Computed values

Calculations on a surface Pt atom (bonded to H and 9 Pt, and to Si of the adsorbate; 0.2 Å above the adsorbate-free surface's top heavy atom; one of 6 alike) beside reacted trisilylamine (split into H3NSi3 (on Pt) and 6 × H (on Pt)) on bare Pt(111) surface (areal coverage of 0.94 per square nanometer) with r²SCAN ΔSCF on r²SCAN+rVV10 geometries (remark: its lab check passed, but had no case like this; other products may be lower) yield a Pt 4f7/2 binding energy (referenced to the Fermi level, calibrated to one measured line) of 71.79 eV, a Pt 4f7/2 CLS relative to the substrate component of 0.73 eV, a Pt 4f7/2 CLS in the initial-state approximation, relative to the substrate peak of 0.19 eV and a relaxation contribution to the Pt 4f7/2 chemical shift with respect to the substrate peak of 0.54 eV. With HSE06 ΔSCF on r²SCAN+rVV10 geometries, we obtain for a Pt atom (in C8H13Pt; bonded to 7 C, and to Ge of the surface) of reacted Pt(MeCp)Me3 (split into C8H13Pt (on Ge) and CH3 (on Ge)) on pristine p(2×2)-reconstructed Ge(100) with buckled dimers (areal coverage of 0.78 per square nanometer) (remark: its lab check passed, but had no case like this; its calibration, in a metal, may not carry over; other products may be lower; less sure for a transition metal in a compound) an EB(Pt 4f7/2) (adsorbate-free surface E_vac = 0, calibrated to one experimental line) of 78.00 eV.